With r²SCAN+rVV10, we obtain for cubic SiC2N4(100) (distorted by relaxation)/cubic RuAl(100) (remark: this method missed its lab check) an electronic permittivity of the film along the normal of 2.38.

Calculations on ferroelectric orthorhombic HfO2(100)/tetragonal MoO2(001) with r²SCAN+rVV10 (remark: this method missed its lab check) yield an electronic permittivity of the film along the normal of 4.63.

Calculations on tetragonal LaOF(101)/InSe monolayer with r²SCAN+rVV10 (remark: this method missed its lab check) yield an electronic permittivity of the film along the normal of 3.41.

Calculations on cubic LaAlO3(110) (distorted by relaxation)/face-centered cubic Pt(110) with r²SCAN+rVV10 (remark: this method missed its lab check) yield an electronic permittivity of the film along the normal of 4.47.

Calculations on ferroelectric orthorhombic HfO2(210)/hexagonal Ti(0001) with r²SCAN+rVV10 (remark: this method missed its lab check) yield an electronic permittivity of the film along the normal of 4.69.

With r²SCAN+rVV10, we obtain for triclinic HfZrO4(001)/face-centered cubic Rh(100) (remark: this method missed its lab check) an electronic permittivity of the film along the normal of 4.52.

Calculations on tetragonal LaOCl(001)/hexagonal Co(10-10) with r²SCAN+rVV10 (remark: this method missed its lab check) yield an electronic permittivity of the film along the normal of 3.95.

With r²SCAN+rVV10, we obtain for cubic SrTiO3(110) (distorted by relaxation)/WS2 monolayer (remark: this method missed its lab check) an electronic permittivity of the film along the normal of 5.48.